Calculated properties

Sc4Mg2Zr (Cmmm) by r2SCAN => enthalpy of formation 0.07 eV/atom
Cu2CoTi3(PO4)6 (P1) by r2SCAN+U => enthalpy of formation -2.44 eV/atom
Pd4FeTi (No. 65) by r2SCAN => enthalpy of formation -0.41 eV/atom
Pb2TcTh6 (No. 189) by r2SCAN => enthalpy of formation -0.31 eV/atom
Ir2Mg3H12 (No. 8) by r2SCAN => enthalpy of formation -0.40 eV/atom
Ni16Zr3Nd5As12 (No. 189) by r2SCAN => enthalpy of formation -0.89 eV/atom
Bi2Mg (No. 63) by r2SCAN+rVV10 => enthalpy of formation -0.04 eV/atom
RbZnPO4 (rubidium zinc phosphate) (No. 4) by r2SCAN => enthalpy of formation -2.31 eV/atom
Mg4TaPd5 (P4/mmm) by r2SCAN => enthalpy of formation -0.61 eV/atom
Sc5Sb4Se (No. 71) by r2SCAN => enthalpy of formation -1.26 eV/atom
Ti8Si2C3N3 (P-3m1) by r2SCAN => enthalpy of formation -1.28 eV/atom
ordered Hf0.75Zr0.25 (No. 25) by r2SCAN => enthalpy of formation 0.01 eV/atom